transition-state theory on HSE06-D3(BJ)//r2SCAN+rVV10 run on methyl-functionalized amorphous SiO2 (model of SiOCH) with 2.8 Si-CH3/nm² and 1.4 OH/nm², H2O adsorbed on a full inhibitor layer of (dimethylamino)trimethylsilane (bound by SiMe3(NMe2) + H* → SiC3H9* + C2H7N; 0.7 per nm²), 1.45 nm² cell (remark: r2SCAN+rVV10 missed its lab check on layers' densities and losses; one patch of a glass that a learned potential made; the slab may have a lower form) finished: kB T² d ln k_des/dT for molecular desorption at 250 °C = 0.19 eV, 150 °C rate constant for desorption as the intact molecule, as log10(k/s⁻¹) = 12.2, 250 °C rate constant for desorption as the intact molecule, as log10(k/s⁻¹) = 12.6, 350 °C rate constant for desorption as the intact molecule, as log10(k/s⁻¹) = 12.9, 450 °C rate constant for desorption as the intact molecule, as log10(k/s⁻¹) = 13.1
B2GP-PLYP-D3(BJ)//ωB97X-D3(BJ) run on gaseous AlMe3(NCMe), name: (acetonitrile)trimethylaluminium (remark: not checked against measurements) finished: vertical ionization potential = 8.63 eV, adiabatic ionisation energy = 7.60 eV, EA_adiab = 0.41 eV, negative-ion vertical detachment energy = 1.81 eV